Calculated properties

compound & space group & lab value & method & calculated band gap [eV] \\
\hline
BiHg2I2 & P21/c & - & HSE06 with spin-orbit coupling & 1.48 \\
CuIn$_2$AsSe$_2$ & I-4m2, no. 119 & - & hybrid DFT (HSE06) & 0.52 \\
ilmenite CdSnO$_3$ & - & band gap = 3.07 eV (ilmenite) & hybrid DFT (HSE06) & 2.79 \\
CaNi$_2$Al & Pmma, no. 51 & - & DFT (r2SCAN) & 0.00 \\
Cd$_5$SeS$_4$ & R3m, no. 160 & - & hybrid DFT (HSE06) & 1.68 \\
CaSnGeO$_5$ & C2/c, no. 15 & - & DD-r²SCANH with spin-orbit coupling & 6.05 \\
Zn$_5$TeSe$_4$ & P3m1, no. 156 & - & r²SCAN+rVV10 & 0.96 \\
PbCuAsO4 & P2/c & - & HSE06+D3 & 3.11 \\